Calculated properties

crystal; space group; theory; remark; result
Ni7InSb2; I4/mmm; r2SCAN; -; "imaginary part of the interband dielectric function at 3 eV 9.4; imaginary part of the interband dielectric function at 5 eV 7.0"
hexagonal triberyllium dinitride; -; r2SCAN; -; "m_h* (ab plane) 1.0 m0; effective hole mass along the crystallographic c axis 1.9 m0"
Sr2AgGa3Al4; P-4m2; r2SCAN; -; "G 37.5 GPa; elastic modulus 93.6 GPa; Poisson's ratio ν 0.25; density 4.70 g/cm³; bulk modulus −V(∂P/∂V) 61.7 GPa; universal anisotropy 0.07"
Ir2NbGa; I4/mmm; r2SCAN; -; "zz component of the Nb electric-field-gradient tensor in its principal axis system -3.72 ×10²¹ V/m²; EFG asymmetry parameter η at the Nb site 0.00; magnitude of the Nb quadrupole coupling constant 28.7 MHz; highest zero-field quadrupole resonance frequency of the Nb nuclei 4.79 MHz; zz component of the Ga electric-field-gradient tensor in its principal axis system 3.15 ×10²¹ V/m²; EFG asymmetry parameter η at the Ga site 0.00"
In6IrO12; R-3; r2SCAN; -; elastic constant C15 9.7 GPa
Cs2KTlAs2; Ibam; r2SCAN+rVV10; -; "mean Bader effective charge Q_B of Cs 0.70 e; mean Bader effective charge Q_B of K 0.72 e; mean Bader effective charge Q_B of Tl 0.26 e; mean Bader effective charge Q_B of As -1.19 e"
Rb6CuSi2O8; P-1; r2SCAN+U; -; "occupation n_2p per O atom 5.2; band center ε_2p − E_VBM of occupied O states -2.28 eV"
Ta3RhBe8; P3m1; r2SCAN; -; "L* value 79; a* coordinate in CIELAB color space 0.00; CIELAB b* 2; chroma (C*_ab) 2"
Li2CuPuCl8; P-1; r2SCAN+U+rVV10; -; "mean Li Bader volume 3.8 Å^3; mean Cu Bader volume 11.1 Å^3; mean Pu Bader volume 17.8 Å^3; mean Cl Bader volume 29.7 Å^3"
La2Zn3InGa4; P-4m2; r2SCAN; -; "occupation n_5d per La atom 2.3; occupied La 5d band center relative to the Fermi level -2.39 eV; occupation n_4f per La atom 0.2; occupied La 4f band center relative to the Fermi level -1.54 eV; occupation n_3d per Zn atom 9.9; occupied Zn 3d band center relative to the Fermi level -7.68 eV"
Bi2MgRhO6; P2_1/c; HSE06; -; computed bandgap 0.58 eV
Sr2Mg5Zn3; Cmc2_1; r2SCAN; -; "plasma frequency ω_p 3.46 eV; root mean square (RMS) electron velocity on the Fermi surface 4.34 ×10⁵ m/s; ρλ 19.6 ×10⁻¹⁶ Ω m²; min. plasma freq. 2.38 eV; highest plasma frequency ω_p in any direction 4.58 eV; ρ × λ (best axis) 11.9 ×10⁻¹⁶ Ω m²"
Mn6C2N; P-31m; r2SCAN; -; "unscreened intraband plasma energy 3.22 eV; smallest principal Drude plasma energy ħω_p 3.16 eV; energy of the lowest plasmon mode 12.97 eV; α_s (opaque sample) 46 %; visible light transmission (VLT) through a 10 nm film 24 %; width of the hyperbolic region 0.00 eV"
Zn4MnS5; Cm; r2SCAN; -; CBM effective mass 0.28 m0
CaAg4Al6; P-6m2; r2SCAN; -; "L* value 84; a* coordinate in CIELAB color space 5; CIELAB b* 0.00; chroma (C*_ab) 5"
TaVFe2Sb2; Pm; r2SCAN; -; "mean Bader effective charge Q_B of Ta 1.15 e; mean Bader effective charge Q_B of V 1.01 e; mean Bader effective charge Q_B of Fe -0.71 e; mean Bader effective charge Q_B of Sb -0.37 e"
Ni12Al3Ge; P4/mmm; r2SCAN; -; "occupation n_3d per Ni atom 8.9; occupied Ni 3d band center relative to the Fermi level -2.07 eV; occupation n_3p per Al atom 2.4; occupied Al 3p band center relative to the Fermi level -4.36 eV; occupation n_4s per Ge atom 1.5; occupied Ge 4s band center relative to the Fermi level -9.71 eV"
HoSbBr6; C2; r2SCAN+rVV10 shifted to the HSE06 gap; -; "refractive index at 589 nm normal to the ab plane 2.20; refractive index n along [100] at λ = 589 nm 2.28; refractive index at 589 nm for light polarized along b 2.28"
Y8Mg; Fmmm; r2SCAN; -; "mean Y Bader volume 31.5 Å^3; mean Mg Bader volume 34.5 Å^3"
Ca2AgGa2; C2/m; r2SCAN; -; "elastic constant C11 71.8 GPa; elastic constant C12 38.4 GPa; elastic constant C13 36.2 GPa; elastic constant C22 89.3 GPa; elastic constant C23 28.5 GPa; elastic constant C33 76.4 GPa"
Ca2AlTaO6; C2/m; r2SCAN; -; "occupation n_3p per Al atom 0.7; band center ε_3p − E_VBM of occupied Al states -4.01 eV; occupation n_5d per Ta atom 2.4; band center ε_5d − E_VBM of occupied Ta states -3.76 eV; occupation n_2p per O atom 5.1; band center ε_2p − E_VBM of occupied O states -2.24 eV"
K2ReS4; P2_1/m; HSE06; -; max. abs. magnetic moment per Re atom (within atomic spheres) 0.46 Bohr magnetons
Sc2Ni3PtGa2; P3m1; r2SCAN; -; "plasma frequency ω_p 4.49 eV; root mean square (RMS) electron velocity on the Fermi surface 4.07 ×10⁵ m/s; ρλ 11.0 ×10⁻¹⁶ Ω m²; min. plasma freq. 3.49 eV; highest plasma frequency ω_p in any direction 4.91 eV; ρ × λ (best axis) 9.16 ×10⁻¹⁶ Ω m²"
CaMg4Pd2; P4_2/mnm; r2SCAN; -; "N_3d(E_F) of Ca in states/(eV·Ca atom) 0.47; N_4d(E_F) of Pd in states/(eV·Pd atom) 0.11"
Na4AgVCl8; Cmmm; r2SCAN+U+rVV10; -; magnetic moment per atom 0.00 Bohr magnetons per atom
Ni6RhIr; P-6m2; r2SCAN; metallic, and in good metals electrons carry most of the heat; "B/G ratio 3.23; P-wave velocity V_P 5.38 km/s; v_t 2.52 km/s; mean sound velocity v_m 2.83 km/s; Debye temperature θ_D 373 K; minimum lattice contribution to the thermal conductivity 1.1 W/mK"
Ir5Ga2Si; Pbam; r2SCAN; -; "R(450 nm) 58 %; R(550 nm) 57 %; R(633 nm) 57 %; R(650 nm) 57 %"
Sr2Zn3InGa4; P-4m2; r2SCAN; -; "elastic constant C11 108 GPa; elastic constant C12 15.3 GPa; elastic constant C13 42.6 GPa; elastic constant C33 104 GPa; elastic constant C44 41.6 GPa; elastic constant C66 34.4 GPa"
SrPtWO6; P312; r2SCAN + SOC; -; "valence-band spin splitting 410 meV; conduction-band spin splitting 140 meV"
RbCoAlCl6; C2; HSE06; -; computed minimum direct band gap 4.43 eV
CaLa2Pt; Cmcm; r2SCAN; -; "nearest-neighbour La–Pt distance 3.00 Å; nearest-neighbour Ca–Pt distance 3.24 Å"
Hf3Mo3As2P; P-62m; r2SCAN; -; worst-axis ρ_0λ 47.3 ×10⁻¹⁶ Ω m²